First-principles data

Task: estimate the rev-vdW-DF2 result for the reaction Ru(Me-amd)(CO)* → Ru(CO)* + Me-amd* on Ru(10-15) precovered with 11.8 O per nm² (1.35 nm² cell, Me-amd: N,N'-dimethylacetamidinate) (remark: the saddle has no imaginary mode on a rigid slab; the search may have missed a lower arrangement of the layer; DFT didn't follow the whole path).
Answer: Ru-N distance in the transition state (breaking bond) 2.98 Å, net Bader charge on the adsorbate in the transition state 0.69 e and zero-point correction to the forward barrier 0.02 eV